Computed values

## tetragonal CuGe2LaPt in No. 129
r²SCAN results
formation energy per atom: -0.83 eV per atom

## orthorhombic FeNbSi in No. 62, spin polarization neglected
r²SCAN results
formation energy per atom: -0.48 eV per atom

## tetragonal HfN5Zr4 in No. 87
r²SCAN results
formation energy per atom: -1.93 eV per atom

## tetragonal GeO4Si in No. 82
r²SCAN results
formation energy per atom: -2.36 eV per atom